First-principles data

| Compound | Space group | Case | Functional | Remark | Change in rigid work of separation per Sn atom relative to the pure crystal [eV] | σ_max of the rigid traction–separation curve (estimated at the r²SCAN peak position) [GPa] | Relative change in peak traction compared with the pure crystal, estimated at the r2SCAN peak opening [%] |
|---|---|---|---|---|---|---|---|
| copper | Fm-3m, cubic | brittle cleavage along a (110) sheet of Sn solutes occupying Cu lattice sites, 2.77 Sn atoms/nm² (1 per 4 primitive surface cells), charge-neutral supercell, cleaved between atomic layers 1.26 Å apart | RPBE on rescaled r2SCAN geometries | not checked against measurements | -1.08 | 14.5 | -17.0 |